DFT results

crystal  system  method  remark  Si 2p core-level shift with respect to the mean binding energy in the silicon interior [eV]  Si 2p binding energy shift without final-state screening, measured from the average line inside the silicon [eV]  total minus initial-state Si 2p core-level shift (both relative to the mean line inside the Si) [eV]
atomistic model 2 of SiO2 on the (110) surface of silicon  Si atom (bonded to 1 H at 1.45 Å and 3 O at 1.62 to 1.64 Å; 3.5 Å into the amorphous SiO2 from the interface) in a stack  PBEsol ΔSCF on HSE06 geometries  atoms' shifts narrowly missed their lab check; one small model of the interface; the frozen core made Si's shifts 12% too large in test molecules; includes this model's interface dipole  3.03  0.94  2.09